DFT results

crystal; space group; theory; remark; formation energy referenced to the I41/amd phases of PbO2 and ZrO2 [meV/atom]
ZrPbO4; I-4m2, tetragonal; HSE06 hybrid DFT; doubtful: the cell and its end members may not have kept one structure; 25.09
Zr3PbO8; C222, orthorhombic; HSE06 hybrid DFT; -; 16.37